Formula; Method; n-SBH [eV]; experimental value
Hf(0001)–HfO2(001) (baddeleyite type) interface; r2SCAN+rVV10 with HSE06 band edges; 1.15; Hf on HfO2: Schottky barrier for electrons 2.15 eV (passive film grown on the metal, in electrolyte, internal photoemission)